Calculated properties

## 180°-twisted SnS2 bilayer with AbC CbA stacking, ε_biaxial = +4%, registry given bottom first, anions in caps
optB86b-vdW results
remark: not checked against measurements; sensitive to the choice of valence shells
relative energy ΔE (reference: AbC AcB stacking): 105.31 meV per unit cell
spacing of the atomic planes bounding the van der Waals gap: 3.728 Å

## atomic N adsorbed on Mo/Si-terminated tetragonal MoSi2(110)
rev-vdW-DF2 results
net Bader charge of the adsorbate: -1.98 e
ΔWF on adsorption, 1.25 nm² per adsorbate: 0.12 eV
highest harmonic vibrational frequency of the adsorbate: 748 1/cm

## a free-standing (100) film of 6 cation layers cut from polar orthorhombic (Pca21) ZrO2, polar axis c, with 2 HF taken up on each face per 26 Å² cell
r²SCAN+rVV10 results
remark: not checked against measurements
(d_1,2 − d_bulk)/d_bulk for cation planes numbered from the surface (mean over both sides of the slab): 0.4 %
(d_2,3 − d_bulk)/d_bulk for cation planes numbered from the surface (mean over both sides of the slab): 0.0 %
(d_3,4 − d_bulk)/d_bulk for cation planes numbered from the surface (mean over both sides of the slab): 0.0 %

## A15 Ta3Sb, at the r2SCAN equilibrium geometry
DFT (PBEsol) results
ballistic-limit conductance per cross-sectional area, current crossing the (001) plane: 0.238 ×10¹⁵ S/m²
ballistic-limit conductance per cross-sectional area, current crossing the (110) plane: 0.246 ×10¹⁵ S/m²
ballistic-limit conductance per cross-sectional area, current crossing the (111) plane: 0.255 ×10¹⁵ S/m²

## In-Zn-O in the amorphous phase (In:Zn at. ratio 1:5), O atom (bonded to 5 Zn at 2.04 to 2.13 Å), pristine, quenched model 1
LAK on r²SCAN geometries results
remark: such values missed their lab check; a learned potential made the glass
electric quadrupole coupling constant C_Q of the O-17 nucleus: 1.30 MHz

## zinc-blende BN, beryllium at the boron position (Be_B), defects of charge -1 at 1 × 10²⁰ cm⁻³, no scattering by free electrons or holes
HSE06 (partly with r²SCAN force constants) + T-matrix and Boltzmann transport results
remark: the same calculation in r2SCAN missed its lab check on dopants that give free carriers
mode-averaged phonon scattering rate at 3 THz due solely to defect-induced mass disorder: 0.00043 ns⁻¹
mode-averaged phonon scattering rate at 4 THz due solely to defect-induced mass disorder: 0.0014 ns⁻¹
mode-averaged phonon scattering rate at 6 THz due solely to defect-induced mass disorder: 0.0074 ns⁻¹
mode-averaged phonon scattering rate at 8 THz due solely to defect-induced mass disorder: 0.025 ns⁻¹
mode-averaged phonon scattering rate at 12 THz due solely to defect-induced mass disorder: 0.16 ns⁻¹
mode-averaged phonon scattering rate at 16 THz due solely to defect-induced mass disorder: 0.76 ns⁻¹

## gas-phase reaction cyclo[C(CH3)CH2CH2CH2CH] → cyclo[C(CH3)CH2CH2CHCH] + H
a collision-limit estimate on PBE0-D3(BJ) with Lindemann falloff results
remark: not checked against measurements
decadic logarithm of the maximum rate coefficient in s⁻¹ at 300 °C in 100 Pa of N2: -13.3

## adsorbate-free (111) surface of CoSi2 with Si/Co/Si as its top three atomic layers, Zn atom (in C2H5Zn; bonded to C, and to 3 Si and 2 Co of the surface) of reacted ZnEt2 (split into C2H5Zn (on Co and Si) and C2H5 (on Si)), surface coverage 0.91 nm⁻²
r²SCAN ΔSCF on r²SCAN+rVV10 geometries results
remark: not checked against measurements; other products may be lower
core-level Zn 2p3/2 binding-energy shift (relative to Zn bonded to 2 C in gaseous ZnEt2, after adding the adsorbate-free surface's work function): -2.31 eV
initial-state part of the Zn 2p3/2 shift (relative to Zn bonded to 2 C in gaseous ZnEt2, after adding the adsorbate-free surface's work function): 1.02 eV
final-state (screening) part of the Zn 2p3/2 shift (relative to Zn bonded to 2 C in gaseous ZnEt2, after adding the adsorbate-free surface's work function): -3.33 eV

## the aqueous oxidation of the Si-Ge bond of Si(SiH3)2(OH)-GeH3 (a cluster model of SiGe) by peracetic acid, 3 further explicit waters, etchant at 1 mol/L, multistep oxidation
r²SCAN-D4/SMD//B3LYP-D4 results
remark: this method missed its lab check
Gibbs free energy of association of the separated reactants into the reactant complex at 25 °C: 16.2 kJ/mol
first transition-state Gibbs energy referenced to infinitely separated reactants (silicon–oxygen bond formation and 2 hydrogen transfers, 25 °C): 67.0 kJ/mol
ΔGIM relative to the sum of the isolated reactants (adduct intermediate, T = 25 °C): 58.5 kJ/mol
Gibbs free energy change from the free reactants to the second transition state (Ge–O bond forms as the Si–Ge and O–O bonds break) at 25 °C: 53.0 kJ/mol
free energy of the product complex with respect to the isolated reactants at 25 °C: -420.7 kJ/mol

## In-Zn-O in the amorphous phase (In:Zn at. ratio 1:2), Zn atom (bonded to 4 O; 3.88 Å from the defect) at an O vacancy (charge +2; the missing O was bonded to 3 In and 2 Zn; nearest metals Zn at 2.2 Å, In at 2.4 Å, In at 2.4 Å, Zn at 2.4 Å and In at 2.6 Å)
HSE06 on r²SCAN geometries results
remark: such values missed their lab check; a learned potential made the glass
C_Q(⁶⁷Zn): 23.2 MHz

## 3C-GaP, oxygen–vacancy defect pair (O_P–Va_Ga), lowest formation energy configuration for each q
HSE06 hybrid DFT results
remark: not checked against measurements
hydrostatic strain-induced shift in formation energy for charge state q = -2 at ΔV/V = -1.5%, with EF at the valence band maximum: -214 meV
hydrostatic strain-induced shift in formation energy for charge state q = -2 at ΔV/V = +1.5%, with EF at the valence band maximum: 189 meV
E_f(ε) − E_f(0) for charge state q = -2 with EF at the VBM, biaxial strain ε = -2% in the (001) plane, most favorable orientation: -531 meV
E_f(ε) − E_f(0) for charge state q = -2 with EF at the VBM, biaxial strain ε = +2% in the (001) plane, most favorable orientation: -24 meV
formation energy at -1% strain under [110] uniaxial stress relative to the unstrained crystal, charge state -2, energetically most favourable orientation, Fermi level at the valence band maximum: -229 meV
formation energy at +1% strain under [110] uniaxial stress relative to the unstrained crystal, charge state -2, energetically most favourable orientation, Fermi level at the valence band maximum: -27 meV

## the aqueous cleavage of the Ge-H bond of GeH(GeH3)2-H (a cluster model of germanium) by two HF, 3 further explicit waters, etchant at 1 mol/L, its parts already together, direct path with no adduct
PBE0-D3(BJ)/SMD//B3LYP-D4 results
remark: this method missed its lab check
Gibbs free energy of association of the separated reactants into the reactant complex at 25 °C: 28.7 kJ/mol
activation free energy ΔG‡ for Ge–H scission with Ge–F bond formation and 4 H transfers at 25 °C (referenced to infinitely separated reactants): 137.7 kJ/mol
free energy of the product complex with respect to the isolated reactants at 25 °C: 33.7 kJ/mol

## polar Pca2_1 HfO2(001) slab between the (111) faces of two platinum electrodes shorted together, 8 cation planes thick, fcc Pt strained to fit the film, abrupt single-domain model, polarization counted from cubic fluorite, at the interface that the polarization points toward
r²SCAN+rVV10 results
remark: not checked against measurements; the electrode is strained by up to 6.2%; an electrode reconstructed
distance between the film's outermost cation plane and the first electrode plane: 2.36 Å
vertical buckling in the electrode's terminating layer at the interface: 0.01 Å
net Bader charge on the half of the electrode adjacent to the interface: -2.74 e/nm²
average atoms-in-molecules (AIM) charge q(O) of the film's outermost oxygen: -1.18 e
furthest extent of the film's oxygen beyond its last cation layer towards the electrode: 0.19 Å

## Ca/Si co-substituted wurtzite GaN with cation-site fractions of 4.17% Ca and 4.17% Si, zero stress, one Ga44Ca2Si2N48 special quasirandom structure (SQS), single-domain
DFT (PBEsol) results
remark: not checked against measurements
elastic stiffness constant C11: 325 GPa
elastic stiffness constant C12: 125 GPa
elastic stiffness constant C13: 97 GPa
elastic stiffness constant C33: 356 GPa
elastic stiffness constant C44: 86 GPa

## gas-phase dissociative ionization e⁻ + TaCl2(NMe2) → TaCl(NMe2) + Cl⁺ + 2 e⁻
r²SCAN-D4//ωB97X-D3(BJ) results
remark: not checked against measurements; a ground state's spin is unsure
minimum energy thermochemically required for the reaction at 0 K: 17.95 eV

## gas-phase reaction IrO2 → Ir + O2
RPBE//PBE0-D3(BJ) results
remark: the same calculation in ωB97M-V missed its lab check on main-group barriers; the saddle lies below the separated products
single-step activation enthalpy at 298 K: 438.6 kJ/mol

## cyclo[C(CH2CH3)CH2CH2CH2CH2CH]* → cyclo[C(CH2CH3)CH2CH2CH2CHCH]* + H* on Ru(0001)
harmonic transition-state theory on RPBE//rev-vdW-DF2 results
remark: the reactant is unbound in this method, so this means little
log10(kf/s⁻¹) at 200 °C: 11.7
log10(kf/s⁻¹) at 300 °C: 11.9
log10(kf/s⁻¹) at 400 °C: 12.1

## gaseous YC15H21O, the monomer of Y2(C5H4Me)4(OiPr)2, from the crystal with space group P21/c, 2 formula units per primitive cell
rev-vdW-DF2 results
total dipole moment μ_tot: 0.49 D

## pre-reaction complex of the gas-phase ligand exchange SiHCl3 + Al(C2H5)3 → SiCl3CH2CH3 + AlH(C2H5)2, singlet state
ωB97X-D3(BJ) results
aluminum–hydrogen distance for the bond that the reaction forms: 3.26 Å
Mayer bond order (MBO) of the Al–H bond created during the reaction: 0.00

## polar orthorhombic (Pca21) ZrO2 with Ga on 3.12% of the cation sites and F on 1.56% of the anion sites, no applied stress, one SQS realization with cell contents Zr31GaO63F
r²SCAN+rVV10 results
effective coordination number of Ga: 4.7
average bond distance of Ga to its bonded neighbors: 1.978 Å
effective coordination number of Zr: 6.7
average bond distance of Zr to its bonded neighbors: 2.144 Å
effective coordination number of O: 3.4
average bond distance of O to its bonded neighbors: 2.138 Å

## gas-phase reaction B(OMe)3 → BH(OMe)2 + HCHO
r²SCAN-D4//PBE0-D3(BJ) results
remark: not checked against measurements
heat of reaction at 298 K (ΔH, negative if exothermic): 215.6 kJ/mol

## thermal ALD of Al3Sc on Al/Sc-terminated Al3Sc(111) from Sc(MeCp)3, then Al(CH3)3, then H2, doses: 10 Pa for 2 s then 100 Pa for 10 s then 100 Pa for 10 s, with 5 s purges
a mean-field microkinetic model on rev-vdW-DF2 (worse than guessing on published processes) results
remark: this model missed its lab check; growth from the precursor alone may be false; the precursor already loosens a ligand as it lands; the model has no sink for the precursor's carbon, so any that stays limits growth; no growth of Al3Sc, with solid C favoured; that may be false, as this functional puts deposition too far uphill
net number of Al atoms deposited per unit area per cycle at 100 °C: 0.00 atoms/nm²
net number of Sc atoms deposited per unit area per cycle at 100 °C: 0.00 atoms/nm²
net number of Al atoms deposited per unit area per cycle at 200 °C: 0.00 atoms/nm²
net number of Sc atoms deposited per unit area per cycle at 200 °C: 0.00 atoms/nm²

## gaseous Ni(CO)2(PH3), name: dicarbonyl(phosphine)nickel
binary-encounter-Bethe (BEB) theory on Hartree-Fock orbitals with an ωB97M-V threshold results
remark: not checked against measurements; its ionization threshold is unsure; Hartree-Fock's electronic state may differ from DFT's
maximum total electron ionization cross section σ_max: 12.4 Å²
electron energy at which the ionization cross section peaks: 97 eV

## gas-phase protolysis Ir(EtCp)(cod) + HCl → Ir(cod)Cl + EtCpH, EtCpH: 1-ethylcyclopentadiene, cod: 1,5-cyclooctadiene
r²SCAN-D4//ωB97X-D3(BJ) results
remark: the same calculation in ωB97M-V missed its lab check on activation energies; the saddle lies below the separated products
enthalpy of activation at 298 K (singlet pathway, from separated reactants): 72.2 kJ/mol

## monoclinic HfO2 (P21/c), vacancy–hydrogen defect pair (Va_O–H_i), charge +1, at a 3-fold site of O, C1 symmetry, local vibrational mode: the 2nd highest of 2
RPBE at r²SCAN's lattice results
remark: the H fills the vacancy
ν_harm: 1106 1/cm

## Ga-Zn-O in the amorphous phase (Ga:Zn at. ratio 1:1), O atom (neighbours Ga at 1.85 Å (which has 4 O), Ga at 1.86 Å (5 O), Ga at 1.96 Å (4 O); 2.92 Å from the defect) at an O vacancy (charge +1; the missing O was bonded to 2 Ga and 1 Zn; nearest metals Ga at 1.8 Å, Ga at 1.9 Å, Zn at 2.6 Å, Ga at 3.5 Å and Ga at 3.8 Å)
LAK on r²SCAN geometries results
remark: not checked against measurements; a learned potential made the glass; this form is never the stable one in HSE06
contact hyperfine parameter for O-17: -34.6 MHz
principal ¹⁷O hyperfine coupling constant of smallest magnitude: -24.8 MHz
¹⁷O hyperfine coupling Ayy (intermediate-magnitude principal value): -25.0 MHz
principal ¹⁷O hyperfine coupling constant of largest magnitude: -54.1 MHz

## tetragonal (P42/nmc) HfO2 with Dy on 12.5% of the cation sites and compensating vacancies on 3.12% of the O sites, stress-free, one quasi-random Hf28Dy4O62 cell
DFT-LDA results
remark: not checked against measurements; the tetragonal cell is distorted, and is tetragonal only on average
shortest lattice parameter of the pseudocubic cell: 5.056 Å
intermediate pseudocubic lattice constant: 5.058 Å
maximum pseudocubic lattice parameter: 5.074 Å

## isolated Li atom on suspended defect-free graphene, strained 4% biaxially in tension
r²SCAN+rVV10 results
remark: this method missed its lab check
adsorption energy at the most stable site, relative to the isolated atom (positive = bound): 1.76 eV
relative energy of the permeation transition state (reference: isolated atom): 4.08 eV
energy of the Li atom at its global minimum site, bulk Li as reference: -0.14 eV
energy relative to bulk Li at the transition state for passing through: 5.70 eV

## Si(111), with one CH3 on each top Si atom, recoil ejection of Si from the surface, kick along the outward normal to the Si atom, which has 4 Si-Si bonds to the surface and lies 3.09 Å below the highest atom, 1.15 nm² cell at 0 K
PBEsol on r²SCAN geometries results
remark: the same calculation in r2SCAN missed its lab check on differences between elements' cohesive energies
rigid dissociation energy for loss of neutral Si (no atoms relaxed): 9.19 eV

## interstitial H in non-crystalline Ga-Zn oxide of metal ratio Ga:Zn = 1:2, 156-atom cell, configuration 4
HSE06 (relaxed in HSE06) + transition-state theory with r²SCAN prefactors results
remark: a learned potential made the glass; the activation energy is too high, to judge by measurements
log D (base 10, D in cm²/s) for the +1 charge state at 100 °C: -18.9
log D (base 10, D in cm²/s) for the +1 charge state at 200 °C: -15.2
log D (base 10, D in cm²/s) for the +1 charge state at 300 °C: -12.8
log D (base 10, D in cm²/s) for the +1 charge state at 400 °C: -11.1

## 3C-SiC (F-43m), manganese at an interstitial site (Mn_i), lowest-energy state along the hop path
DFT (PBEsol) results
remark: not checked against measurements
one third of the trace of the isotropic elastic dipole tensor, Tr(P)/3, in the +2 charge state with the Fermi energy at the valence-band edge (positive if the defect expands the lattice): 15.3 eV

## wurtzite AlN (P63mc), vanadium (V, which isn't a vacancy) on Al's site, charge +2
r2SCAN meta-GGA results
remark: such values missed their lab check, which had only other elements
initial-state EB(defective) − EB(pristine) for Al 2p, averaged over 6 atoms 3.1 Å from the defect center: 1.18 eV
initial-state EB(defective) − EB(pristine) for Al 2p, averaged over 4 atoms 3.2 Å from the defect center: 1.16 eV